Computed values

Compound	Space group	Method	Remark	Magnetic moment per atom [μ_B/atom]
Be₁₆Ge₁₅BiAs₃₂	P4̄	r2SCANh	-	0.00
ScIn3Te6	R3	r2SCAN+rVV10	-	0.00
cubic yttrium(III) oxide	-	r2SCAN	-	0.00
intermetallic Co₁₃Cu₂	P1̄	r2SCAN	-	1.66
Bi2(SeO3)2(SeO4)	C2/c	HSE06	-	0.00
rubidium indium molybdate	P3̄m1	HSE06	-	0.00
insoluble anhydrite (calcium sulphate)	-	r2SCAN+rVV10	-	0.00
SrMg9Au2	I41/amd	r2SCAN	-	0.00
lanthanum lutetium oxide	Pnma	r2SCAN+rVV10	-	0.00
Ge₃₂NSe₃₁	Pm3̄m	r2SCAN	-	0.00
yttrium silver tin antimonide YAgSnSb	P4/nmm	r2SCAN	-	0.00
intermetallic Fe₂CoPdPt₄	P4mm	r2SCAN	the magnetic order is undecided	1.27
TaS4	P4/mcc	r2SCAN	-	0.00
silver cadmium fluoride Ag₃CdF₆	P2₁/c	r2SCAN+rVV10	-	0.00
potassium zinc oxide K₂Zn₂O₃	P2₁/c	HSE06	-	0.00
strontium hydride chloride	P4/nmm	r2SCAN	-	0.00